- amorphous Tb<sub>0.8</sub>Si<sub>0.2</sub>O<sub>1.6</sub>/SiGe heterojunction: r2SCAN meta-GGA (remark: a learned potential made the glass; this method failed its lab check) density of the insulating layer 6.935 g/cm³, optical permittivity of the dielectric 3.522
- amorphous Zn<sub>0.8</sub>Ti<sub>0.2</sub>O<sub>1.2</sub>/GaN heterojunction: r2SCAN meta-GGA (remark: a learned potential made the glass) density of the insulating layer 4.894 g/cm³, optical permittivity of the dielectric 4.154
- amorphous AlLaO<sub>3</sub>/Ge heterojunction: r2SCAN meta-GGA (remark: a learned potential made the glass; this method failed its lab check) density of the insulating layer 4.780 g/cm³, optical permittivity of the dielectric 3.421
- amorphous LaTaO<sub>4</sub>/GaSb heterojunction: r2SCAN meta-GGA (remark: a learned potential made the glass; this method failed its lab check) density of the insulating layer 6.990 g/cm³, optical permittivity of the dielectric 4.053
- amorphous Mg<sub>0.9</sub>Sc<sub>0.1</sub>O<sub>1.05</sub>/GaN heterojunction: r2SCAN meta-GGA (remark: a learned potential made the glass) density of the insulating layer 2.980 g/cm³, optical permittivity of the dielectric 3.023
- amorphous Ga0.9Hf0.1O1.55 on InP: r2SCAN meta-GGA (remark: a learned potential made the glass; this method failed its lab check) density of the insulating layer 5.548 g/cm³, optical permittivity of the dielectric 3.504
- amorphous Hf<sub>0.5</sub>Sc<sub>0.5</sub>O<sub>1.27</sub>N<sub>0.32</sub>/GaN heterojunction: r2SCAN meta-GGA (remark: a learned potential made the glass) density of the insulating layer 6.715 g/cm³, optical permittivity of the dielectric 4.624
- amorphous ScYO<sub>3</sub>/4H-SiC heterojunction: r2SCAN meta-GGA (remark: a learned potential made the glass) density of the insulating layer 4.396 g/cm³, optical permittivity of the dielectric 3.976
- amorphous Nd<sub>0.7</sub>Ti<sub>0.3</sub>O<sub>1.65</sub>/GaN heterojunction: r2SCAN meta-GGA (remark: a learned potential made the glass) density of the insulating layer 5.937 g/cm³, optical permittivity of the dielectric 4.225
- amorphous Mg<sub>0.7</sub>Al<sub>0.3</sub>O<sub>1.15</sub>/4H-SiC heterojunction: r2SCAN meta-GGA (remark: a learned potential made the glass) density of the insulating layer 2.891 g/cm³, optical permittivity of the dielectric 2.761
- amorphous Hf0.7P0.3O2.15 on GaN: r2SCAN meta-GGA (remark: a learned potential made the glass) density of the insulating layer 6.119 g/cm³, optical permittivity of the dielectric 3.166
- amorphous Ca0.5Sn0.5O1.09N0.27 on GaN: r2SCAN meta-GGA (remark: a learned potential made the glass) density of the insulating layer 4.593 g/cm³
- amorphous Hf0.9Pr0.1O1.95 on GaN: r2SCAN meta-GGA (remark: a learned potential made the glass) density of the insulating layer 8.765 g/cm³, optical permittivity of the dielectric 4.121
- amorphous Ta<sub>0.8</sub>Si<sub>0.2</sub>O<sub>2.4</sub>/Si heterojunction: r2SCAN meta-GGA (remark: a learned potential made the glass; this method failed its lab check) density of the insulating layer 5.879 g/cm³, optical permittivity of the dielectric 3.492
- amorphous Mg0.6Si0.4O1.02N0.25 on GaN: r2SCAN meta-GGA (remark: a learned potential made the glass) density of the insulating layer 2.769 g/cm³, optical permittivity of the dielectric 2.806
- amorphous B0.9Ba0.1O1.24N0.14 on Ga2AsSb: r2SCAN meta-GGA (remark: a learned potential made the glass; this method failed its lab check) density of the insulating layer 2.211 g/cm³, optical permittivity of the dielectric 2.247
- amorphous Si<sub>0.7</sub>Ba<sub>0.3</sub>O<sub>1.03</sub>N<sub>0.44</sub>/monolayer MoSe<sub>2</sub> heterojunction: r2SCAN meta-GGA (remark: a learned potential made the glass; this method failed its lab check) density of the insulating layer 3.534 g/cm³, optical permittivity of the dielectric 2.895
- amorphous Lu<sub>0.9</sub>Si<sub>0.1</sub>O<sub>1.55</sub>/Ge heterojunction: r2SCAN meta-GGA (remark: a learned potential made the glass; this method failed its lab check) density of the insulating layer 8.596 g/cm³, optical permittivity of the dielectric 3.506
- amorphous Ti<sub>0.6</sub>Al<sub>0.4</sub>O<sub>1.8</sub>/Ge heterojunction: r2SCAN meta-GGA (remark: a learned potential made the glass; this method failed its lab check) density of the insulating layer 3.137 g/cm³, optical permittivity of the dielectric 3.793
- amorphous Hf<sub>0.5</sub>Y<sub>0.5</sub>O<sub>1.07</sub>N<sub>0.46</sub>/GaN heterojunction: r2SCAN meta-GGA (remark: a learned potential made the glass) density of the insulating layer 7.168 g/cm³, optical permittivity of the dielectric 4.682
- amorphous Hf<sub>0.8</sub>Al<sub>0.2</sub>O<sub>1.9</sub>/GaN heterojunction: r2SCAN meta-GGA (remark: a learned potential made the glass) density of the insulating layer 7.823 g/cm³, optical permittivity of the dielectric 3.777
- amorphous Si<sub>0.7</sub>P<sub>0.3</sub>O<sub>2.15</sub>/4H-SiC heterojunction: r2SCAN meta-GGA (remark: a learned potential made the glass) density of the insulating layer 2.165 g/cm³, optical permittivity of the dielectric 2.098
- amorphous Zn<sub>0.6</sub>Ti<sub>0.4</sub>O<sub>1.02</sub>N<sub>0.25</sub>/4H-SiC heterojunction: r2SCAN meta-GGA (remark: a learned potential made the glass) density of the insulating layer 4.564 g/cm³, optical permittivity of the dielectric 4.824